Simulation summary

Ge₃Si in P6₃mc, #186 / PET-OMat-S (machine-learned potential) / formation energy from the elements: 0.02 eV per atom
InSc₅Al₂N₈ in I4̄m2, #119 / PET-OMat-S (machine-learned potential) / formation energy from the elements: -1.34 eV per atom
HfZrS₄ in Pc, #7 / MACE-MPA-0 (machine-learned potential) / formation energy from the elements: -1.44 eV per atom
Ga₄P₂AsSb in Cm, #8 / PBEsol / formation energy from the elements: -0.28 eV per atom
InAl₂BN₄ in Amm2, #38 / MACE-MPA-0+D3(BJ) (machine-learned potential) / formation energy from the elements: -0.17 eV per atom
BaSrFe₄Se₆ in Amm2, #38, spins ferromagnetic / PBEsol / formation energy from the elements: -0.75 eV per atom
MgTiO₃ in R3m, #160 / PBEsol (remark: doubtful: it includes the strain energy of another functional's geometry) / formation energy from the elements: -2.71 eV per atom [observed: MgTiO3 (geikielite, rhombohedral, R-3): formation enthalpy -1573 kJ/mol (298 K)]
Zr₃TiO₈ in Pmm2, #25 / SevenNet-l3i5 (machine-learned potential) / formation energy from the elements: -3.18 eV per atom